Computed values

r²SCAN predicts that ZrV2Fe9 in R-3m, No. 166 has a Zr magnetic moment of -0.48 μ_B and a V magnetic moment of -2.31 μ_B.